Simulation summary

| crystal | symmetry | method | remark | mass per unit volume [g/cm³] |
|---|---|---|---|---|
| orthorhombic Rh2CoZr6 | #38 | DFT (r2SCAN) | - | 7.72 |
| AgHg2BSe4 | I-4 | r2SCAN+rVV10 | - | 7.31 |
| monoclinic RuCeSi2 | #11 | DFT (r2SCAN) | - | 6.69 |
| trigonal AlInSrF6 | #149 | DFT (r2SCAN) | elastically unstable | 3.58 |
| monoclinic Sb3TeSe6 | #11 | r2SCAN+rVV10 | - | 5.45 |
| tetragonal Al4Fe5Cr | #123 | DFT (r2SCAN) | - | 5.95 |
| tetragonal Bi2YO4F | #123 | DFT (r2SCAN) | elastically unstable | 7.94 |
| tetragonal AlPt4Ca2Si3 | #115 | DFT (r2SCAN) | elastically unstable | 9.18 |
| Mg2Ni5ZnB2 | P4/mbm | DFT (r2SCAN) | - | 6.57 |
| orthorhombic InMg2Sr8 | #44 | DFT (r2SCAN) | - | 2.94 |
| tetragonal Al7PdLa2 | #115 | DFT (r2SCAN) | - | 4.61 |
| tetragonal Cu2GeF6 | #136 | DFT (r2SCAN) | - | 4.66 |